Computed values

compound  symmetry  theory  volume per atom [Å3/atom]
CaPd3Cu2  P6/mmm, hexagonal  r2SCAN  16.8